First-principles data

1. ordered In0.25Al0.75P in P-43m, No. 215, Au interstitial (Au_i), ordered alloy, elemental reference states for all atomic chemical potentials: HSE06 hybrid DFT (remark: a lower state may be missing; not checked against measurements) formation energy (EF = Eg/2) 2.27 eV, preferred defect charge q with the electron chemical potential at mid-gap 1 e, defect formation energy of the +1 charge state for EF at the valence band edge 1.07 eV, defect formation energy of the 0 charge state for EF at the valence band edge 2.87 eV, defect formation energy of the -1 charge state for EF at the valence band edge 4.96 eV
2. ordered Mg0.75Cd0.25Te in P-43m, No. 215, As incorporated on the Cd sublattice (AsCd), ordered alloy, elemental reference states for all atomic chemical potentials: rev-vdW-DF2 with HSE06 band edges (remark: not checked against measurements) formation energy (EF = Eg/2) 1.98 eV, preferred defect charge q with the electron chemical potential at mid-gap 1 e
3. ordered Hf0.5Zr0.5O2 in Cmmm, No. 65, Cd incorporated on the Hf sublattice (CdHf), each chemical potential set to the energy per atom of the pure element: rev-vdW-DF2 with HSE06 band edges (remark: not checked against measurements) formation energy (EF = Eg/2) 7.48 eV, preferred defect charge q with the electron chemical potential at mid-gap -2 e
4. ordered Ga0.75Al0.25P in P-43m, No. 215, Au interstitial (Au_i), ordered alloy, elemental reference states for all atomic chemical potentials: r2SCAN with HSE06 band edges (remark: a lower state may be missing; not checked against measurements) formation energy (EF = Eg/2) 3.00 eV, preferred defect charge q with the electron chemical potential at mid-gap 1 e
5. Bi3SbTe6 in R-3m, No. 166, F incorporated on the Te sublattice (FTe), chemically ordered alloy, 3a site, 6 Bi neighbors, mean bond length 3.26 Å, elemental reservoirs: r2SCAN+rVV10 with HSE06 band edges (remark: not checked against measurements) formation energy (EF = Eg/2) -1.96 eV, preferred defect charge q with the electron chemical potential at mid-gap 1 e
6. zinc-blende ZnS in F-43m, La on Zn's site, with the pure elements as reservoirs: HSE06 hybrid DFT (remark: a hybrid suits this metal reservoir poorly; not checked against measurements) formation energy (EF = Eg/2) -1.36 eV, preferred defect charge q with the electron chemical potential at mid-gap 1 e, defect formation energy of the +1 charge state for EF at the valence band edge -3.04 eV
7. rutile germanium dioxide, Mn interstitial (Mn_i), each chemical potential set to the energy per atom of the pure element: HSE06 hybrid DFT (remark: a lower state may be missing; a hybrid suits this metal reservoir poorly; not checked against measurements) formation energy (EF = Eg/2) 0.57 eV, preferred defect charge q with the electron chemical potential at mid-gap 3 e, defect formation energy of the +4 charge state for EF at the valence band edge -5.56 eV, defect formation energy of the +3 charge state for EF at the valence band edge -5.09 eV, defect formation energy of the +2 charge state for EF at the valence band edge -2.80 eV, defect formation energy of the +1 charge state for EF at the valence band edge 0.22 eV
8. ferroelectric lithium tantalate in R3c, No. 161, Re incorporated on the Ta sublattice (ReTa), growth conditions chosen to minimise the dopant's formation energy, chemical potentials of -0.39 eV (Re) and -5.47 eV (Ta) referenced to the elements: r2SCAN with HSE06 band edges (remark: not checked against measurements) formation energy (EF = Eg/2) -0.10 eV
9. ordered Ga0.5Al0.5Sb in P-4m2, No. 115, As interstitial (As_i), ordered alloy, elemental reference states for all atomic chemical potentials: r2SCAN+rVV10 with HSE06 band edges (remark: a lower state may be missing; not checked against measurements) formation energy (EF = Eg/2) 2.44 eV, preferred defect charge q with the electron chemical potential at mid-gap 0.00 e
10. gamma-InSe in R3m, interstitial Pt, with the pure elements as reservoirs: rev-vdW-DF2 with HSE06 band edges (remark: a lower state may be missing; not checked against measurements) formation energy (EF = Eg/2) 0.54 eV, preferred defect charge q with the electron chemical potential at mid-gap 0.00 e
11. bixbyite dysprosium oxide, Ti interstitial (Ti_i), each chemical potential set to the energy per atom of the pure element: HSE06 hybrid DFT (remark: a lower state may be missing; a hybrid suits this metal reservoir poorly; the guest's 4f shell is frozen; not checked against measurements) formation energy (EF = Eg/2) 0.01 eV, preferred defect charge q with the electron chemical potential at mid-gap 3 e, defect formation energy of the +4 charge state for EF at the valence band edge -10.63 eV, defect formation energy of the +3 charge state for EF at the valence band edge -8.18 eV, defect formation energy of the +2 charge state for EF at the valence band edge -5.26 eV, defect formation energy of the +1 charge state for EF at the valence band edge -1.19 eV
12. ordered In0.75Al0.25As in P-43m, No. 215, Ag interstitial (Ag_i), ordered alloy, elemental reference states for all atomic chemical potentials: r2SCAN+rVV10 with HSE06 band edges (remark: a lower state may be missing; not checked against measurements) formation energy (EF = Eg/2) 1.17 eV, preferred defect charge q with the electron chemical potential at mid-gap 1 e
13. α-bismuth telluride, Si interstitial (Si_i), each chemical potential set to the energy per atom of the pure element: HSE06 hybrid DFT (remark: a lower state may be missing; not checked against measurements) formation energy (EF = Eg/2) 1.26 eV, preferred defect charge q with the electron chemical potential at mid-gap 2 e, defect formation energy of the +4 charge state for EF at the valence band edge -0.28 eV, defect formation energy of the +2 charge state for EF at the valence band edge 0.40 eV
14. antimonselite (antimony selenide), Si incorporated on the Se sublattice (SiSe), 4c Wyckoff site, 3 Sb neighbors at an average of 2.87 Å, chemical potentials referenced to the elemental phases (Δμi = 0): HSE06 hybrid DFT (remark: not checked against measurements) formation energy (EF = Eg/2) 1.80 eV, preferred defect charge q with the electron chemical potential at mid-gap 2 e, defect formation energy of the +4 charge state for EF at the valence band edge -0.83 eV, defect formation energy of the +2 charge state for EF at the valence band edge 0.36 eV, defect formation energy of the 0 charge state for EF at the valence band edge 1.89 eV, defect formation energy of the -2 charge state for EF at the valence band edge 3.96 eV
15. BiSbTe3 in P2/m, No. 10, Ti incorporated on the Bi sublattice (TiBi), ordered alloy, elemental reference states for all atomic chemical potentials: rev-vdW-DF2 with HSE06 band edges (remark: an unsure finite-size correction; not checked against measurements) formation energy (EF = Eg/2) -0.90 eV, preferred defect charge q with the electron chemical potential at mid-gap 1 e
16. ordered AlSb0.75As0.25 in P-43m, No. 215, I incorporated on the As sublattice (IAs), ordered alloy, elemental reference states for all atomic chemical potentials: HSE06 hybrid DFT (remark: not checked against measurements) formation energy (EF = Eg/2) 1.81 eV, preferred defect charge q with the electron chemical potential at mid-gap 2 e, defect formation energy of the +2 charge state for EF at the valence band edge 0.39 eV, defect formation energy of the +1 charge state for EF at the valence band edge 1.55 eV, defect formation energy of the 0 charge state for EF at the valence band edge 2.79 eV